Calculated properties

[r²SCAN] RhTe2 (space group Pa-3, #205): shear modulus G = 55 GPa, E-modulus = 140 GPa
[r²SCAN+rVV10] InAu5 (space group R32, #155): enthalpy of formation = -0.10 eV/atom
[HSE06 with spin-orbit coupling] GeTe2 (space group I-42d, #122): calculated energy gap = 0.58 eV [expt.: GeTe2 (amorphous): optical gap 0.85 eV (film, as-deposited by vacuum evaporation, Tauc plot)]
[r²SCAN+U] Mn3NiCu2O8 (space group Cm, #8): shear modulus G = 54 GPa, E-modulus = 146 GPa
[r²SCAN+rVV10] Ta14S29 (space group P1): E_exfol = 14.7 meV/Å²
[r²SCAN] Hg2Mg2Ag3Tl5Na2S14 (space group P21, #4): bulk modulus B = 48 GPa
[B3LYP] RhPt7O15F (space group Pm, #6): theoretical density = 10.81 g/cm^3
[r²SCAN+rVV10] TaAu2CuTe4 (010) surface (space group I222, #23): ionization energy = 4.46 eV
[r²SCAN] InSnAsO6 (space group P-31c): ε_elec from r2SCAN = 4.07
[r²SCAN] Al6Cu6Y (space group Immm, #71): theoretical density = 5.66 g/cm^3, signed distance to the hull of all other phases (positive above) = 4 meV/atom, atomization energy per atom = 4.16 eV/atom, DOS at the Fermi level = 0.23 per eV per atom
[r²SCAN+rVV10] alpha-ZnC2O4·2H2O: bulk modulus B = 36 GPa
[GGA-PBEsol] Ti2HfBaN4 (space group P4/nmm, #129): cell volume per atom = 13.6 Å³ per atom
[r²SCAN] CuLiP2N4 (space group Pc, #7): cell volume per atom = 9.5 Å³ per atom
[r²SCAN] Al2Zn3Ni5 (space group C2/m, #12) (remark: the magnetic order is undecided): magnetic moment per atom = 0.07 Bohr magnetons per atom
[r²SCAN] orthorhombic-I TiO2 (211) surface: E_surf = 0.91 J/m² [expt.: TiO2 (brookite, Pbca): mean surface energy 1 J/m² (calorimetry)]
[r²SCAN+rVV10] SnGe5 (space group P-1), (010) surface: E_surf = 1.20 J/m²
[r²SCAN] CaLi2SiO4 (space group I-42m, #121): magnetic moment per atom = 0.00 Bohr magnetons per atom
[r²SCAN] Au2TiHf2C2 (0001) surface (space group R-3m, #166) (remark: on (0001), next to Au): DFT-r2SCAN reaction barrier for H2O dissociation starting from the free molecule and clean surface = 1.29 eV, dissociation barrier of adsorbed H2O (r2SCAN) = 1.56 eV, ETS for H2O dissociation in r2SCAN = 1.29 eV
[r²SCAN] Ni6Zr3Si2 (space group Im-3m, #229): mean formation energy of a set of vacancies = 1.98 eV
[G0W0@r²SCAN] Sc2Te3 (space group C2/m, #12): G0W0-corrected r2SCAN minimum direct band gap = 1.85 eV, energy of the minimum direct gap above Eg in r²SCAN-based G₀W₀ = 0.78 eV
[r²SCAN] HfCd (space group P4/nmm), (001) surface: E_surf = 0.85 J/m²
[the study of doping limits (r²SCAN, against HSE06's band edges)] GeSi3 (space group R-3m): EF − EV at the p-type doping limit = -1.53 eV, n-type doping limit below the CBM = -1.27 eV
[r²SCAN] TaCe2C2 (space group Immm, #71) (remark: the magnetic order is undecided): magnetic moment per atom = 0.20 Bohr magnetons per atom
[RPBE] CdTi2N (0001) surface (space group P63/mmc, #194): ΔE_CO* (RPBE) = -2.36 eV
[r²SCAN] Sr2YAlO5 (space group Imma): cell volume per atom = 14.9 Å³ per atom
[HSEsol] Zn3Cd12LiHTe15 (space group R3m, #160): theoretical density = 5.68 g/cm^3, signed distance to the hull of all other phases (positive above) = 61 meV/atom
[r²SCAN] Al23Cu6Co21Si4 (space group P-43m, #215): shear modulus G = 97 GPa, E-modulus = 242 GPa
[r²SCAN+rVV10] TaZn2K3Te6 (space group I4/mcm, #140): theoretical density = 5.18 g/cm^3, signed distance to the hull of all other phases (positive above) = 77 meV/atom, atomization energy per atom = 3.19 eV/atom
[HSE] IrIn2O6 (space group P42/mnm, #136): calculated smallest direct band-gap energy Eg,dir = 1.34 eV, calculated electronic band gap Eg with SOC included = 1.17 eV
[r²SCAN] Sn12IrCa4 (space group Im-3m, #229): bulk modulus B = 55 GPa
[r²SCAN] In2CaI4 (space group Pnma, #62): cell volume per atom = 40.0 Å³ per atom
[r²SCAN] AgInSnSeS3 (space group Ima2): bulk modulus B = 67 GPa